Computed values

[r2SCAN] amorphous In-Ga mixed oxide with a molar In-to-Ga ratio of 1:1, O atom (bonded to 1 In and 3 Ga at 1.88 to 2.15 Å), melt-quench model no. 1, without defects (remark: such values missed their lab check; a learned potential made the glass): quadrupole coupling C_Q of ¹⁷O = -2.55 MHz, field-gradient asymmetry η = 0.46
[PBEsol on r2SCAN geometries] GaP (F-43m), coherent twin boundary on (111), a rotation twin, under 2% compressive biaxial strain in the plane: step in an electron's potential energy across the fault (going towards the cation face) = -0.012 eV
[PBEsol on rescaled r2SCAN geometries] tantalum nitride TaN (P-6m2), freestanding [2-1-10]-oriented nanowire, 0.43 nm in diameter,, periodic Ta2N2 cell of 4 atoms, current parallel to the wire, at 300 K (remark: not checked against measurements): ballistic conductance = 1.67 G₀, ballistic conductance per cross-sectional area = 0.888 ×10¹⁵ S/m², ratio to the bulk's ballistic conductance per area = 19.1, ratio to the bulk's conductivity (at the same constant relaxation time) = 26.7, share of the ballistic conductance in the better-conducting spin channel = 90 %
[LAK on r2SCAN geometries] F-doped β-Ga2O3 (C2/m, 2.78% of O sites substituted, 1.6×10²¹ cm⁻³), neutral dopant in a periodic supercell, site coordinated by 3 Ga (1 tetrahedral), undoped r2SCAN lattice parameters, Cs site symmetry, without SOC (remark: not checked against measurements; another form is close in energy, and other methods may prefer it): number of free electrons per dopant = 1
[PBE0-D3(BJ)//ωB97X-D3(BJ)] the gas-phase dissociation isoprene → CH3C(CH2)CHCH + H, parent molecule: 2-methyl-1,3-butadiene (remark: not checked against measurements): bond dissociation energy at 0 K = 4.57 eV
[r2SCAN on r2SCAN+rVV10 geometries] t-Hf0.5Zr0.5O2 (101) slab in vacuum (P42/nmc, 5 cation layers), alternating Hf/Zr planes, 2 Cl substituting for each of 1 O per 45 Å² per side, indexed to a 3.6 × 3.6 × 5.2 Å cell (remark: not checked against measurements): surface energy (mean of both faces, relative to the crystal and free HCl and H2O at 0 K) = 0.54 J/m2, energy relative to the bulk monoclinic (P21/c) phase and free HCl and H2O at 0 K = 265.9 meV per cation, energy of the crystal that it was cut from relative to the bulk monoclinic (P21/c) phase = 114.1 meV per cation, energy change from the bare film (per O replaced by 2 Cl, taking up HCl and giving off H2O, negative if favorable) = -2.072 eV, magnitude of the difference between its faces' vacuum levels = 0.01 eV
[RPBE] O vacancy in the near-interface region of SiO2 on strained Si0.75Ge0.25(001) (matched to Si), 0.9 Å into the Si0.75Ge0.25 from interface 1, total charge 0, reaction: Si-Si + HF → Si-F + H-Si (remark: one path at one site in one model; the reactants have a lower arrangement; not checked against measurements): energy of the initial state relative to the neutral site alone and HF in the gas = 0.47 eV
[PBEsol + Boltzmann transport with a constant mean free path] intermetallic LuAuAl (P-62m), r2SCAN-relaxed structure (remark: not checked against measurements): transverse orbital magnetoresistance Δρ/ρ (averaged over three axes, with field times mean free path at 100 T nm) = 1.8 %, transverse orbital magnetoresistance Δρ/ρ (averaged over three axes, with field times mean free path at 1000 T nm) = 40 %, longitudinal orbital magnetoresistance Δρ/ρ (averaged over three axes, with field times mean free path at 100 T nm) = 0.73 %, longitudinal orbital magnetoresistance Δρ/ρ (averaged over three axes, with field times mean free path at 1000 T nm) = 14 %